MgS (P6₃mc)
functional: DFT (LDA)
average electron effective mass: 0.25 m_0

MgNb₂O₆ (P4₂/mnm)
functional: DFT-PBEsol
remark: doubtful: the k-points may have missed a band edge, or a crossing of bands
average electron effective mass: 1.63 m_0

ordered MoS₀.₂₅Se₁.₇₅ (P3m1), under biaxial strain of -2% in the (0001) plane
functional: rev-vdW-DF2
average electron effective mass: 0.55 m_0

Sr₂BiTaO₆ (Pmm2)
functional: DFT-PBE
average electron effective mass: 2.65 m_0